First-principles data

Compound & Space group & Theory & E$_{f}$ [eV per atom] \\
\hline
tetragonal Al$_{6}$AuBa & #123 & r²SCAN & -0.35 \\
trigonal Cr$_{2}$SeS$_{3}$ & #156 & r²SCAN+rVV10 & -0.66 \\
orthorhombic Ga$_{2}$VZr & #62 & r²SCAN & -0.45 \\
tetragonal Ga$_{3}$Au$_{4}$Sr$_{2}$Si & #115 & r²SCAN & -0.59 \\
rhombohedral Ba$_{2}$SrB$_{2}$O$_{6}$ & #166 & r²SCAN & -3.04 \\
orthorhombic In$_{6}$Zr$_{5}$Hf & #71 & r²SCAN & -0.41 \\
Ti3Zn2Sn & Cmmm & r²SCAN & -0.31 \\
monoclinic C$_{14}$H$_{14}$MnN$_{2}$O$_{5}$S$_{2}$ & #15 & r²SCAN+rVV10 & -0.35 \\
monoclinic LaNaK$_{2}$F$_{6}$ & #14 & r²SCAN & -3.52 \\
cubic Ni$_{3}$MgN & #221 & r²SCAN & -0.20 \\
monoclinic Ho$_{2}$LaNa$_{3}$Te$_{6}$ & #12 & r²SCAN+rVV10 & -1.58 \\
triclinic C$_{16}$H$_{15}$ClN$_{4}$O$_{2}$ & #2 & r²SCAN+rVV10 & -0.16 \\
orthorhombic PdRh$_{3}$Co$_{2}$ & #63 & r²SCAN & 0.05 \\
hexagonal Ga$_{3}$RuZr$_{2}$ & #194 & r²SCAN & -0.65 \\
orthorhombic Zr$_{6}$C$_{2}$O & #58 & r²SCAN & -1.10 \\
orthorhombic NiTeO$_{4}$ & #74 & r²SCAN+U+rVV10 & -1.10 \\